Computed values

Task: estimate the HSE06+D3 result for cinnabar (HgS) (space group P3_221) (+3% shear strain between [1-100] and [11-20]).
Answer: calculated band gap 2.5 eV
As measured, unstrained HgS (cinnabar (alpha), P3121) has a band gap of 2.1 eV (direct).

Q: What does hybrid DFT (HSE06) give for Ta2Se3 (space group P2_1/m) (-1.5% biaxial strain in the (001) plane)?
A: The calculated band gap is 0.0 eV.

Task: estimate the DFT-PBEsol result for Al2PbO4 (space group P2_1/m) (on the lattice of CaAl2O4).
Answer: calculated band gap 3.0 eV

Q: What does DFT (r2SCAN) give for Cs3FeO4 (space group I4/mmm)?
A: The calculated band gap is 0.5 eV.